Zr2InN (space group R3m) by PET-OMAD-S (machine-learned potential) → formation energy per atom -1.23 eV/atom
Zn$_3$Cd$_2$In$_2$S$_8$ (space group F222, orthorhombic) by DFT-PBEsol → volume 22.5 Å³ per atom
LaY$_2$Al$_9$ (space group R$\bar{3}$m, rhombohedral) by DFT (LDA) → formation energy per atom -0.43 eV/atom
ScBiO3 (space group Cc) by DFT-r2SCAN → calculated E$_g$ (direct) 3.378 eV
GeSiC (space group Imm2, orthorhombic), +3% uniaxial strain along [100] by r2SCAN+rVV10 → D(E) averaged from about 0.2 eV below to about 0.2 eV above E$_F$ 0.018 states/eV per atom, energy difference ΔE with respect to the unstrained lattice 10.00 meV atom⁻¹, axial stress under uniaxial loading (tensile positive) 7.491 GPa
Ta3MoCo2 (space group Fmm2) by DFT-PBEsol → calculated E$_{gap}$ 0.00 eV
silver metasilicate (Ag$_2$SiO$_3$) (space group P2$_1$/c, monoclinic) by HSEsol+SOC → calculated E$_{gap}$ 1.73 eV
Mg7In (space group Fm-3m) by PET-OMAD-S (machine-learned potential) → volume 22.4 Å³ per atom
Ca$_2$STe (space group R$\bar{3}$m, rhombohedral) by DFT-PBEsol → c$_{33}$ 82.70 GPa, c$_{44}$ 39.83 GPa, Hill-averaged Poisson ratio 0.232, longitudinal acoustic velocity (polycrystalline average) 4.960 km/s, transverse wave speed c$_T$ in a polycrystalline solid 2.930 km/s, Debye temperature (elastic) 323.9 K
Al$_3$N$_2$P (space group I$\bar{4}$m2, tetragonal) by PET-OMAD-S (machine-learned potential) → Hill-averaged shear modulus G$_H$ 67.36 GPa, modulus of elasticity (Hill average) 174.7 GPa, c$_{11}$ 226.1 GPa, c$_{12}$ 83.57 GPa, c$_{13}$ 119.3 GPa, c$_{33}$ 192.6 GPa
GaBP$_2$ (space group R3m, rhombohedral), +3% biaxial strain in the (0001) plane, other dimensions held by DFT (LDA) → energy difference ΔE with respect to the unstrained lattice 21.90 meV atom⁻¹, average in-plane normal stress (+ tensile, − compressive) 7.122 GPa
Na$_2$InLaIBr$_5$ (space group P1, triclinic) by DFT-PBEsol → static dielectric constant 9.8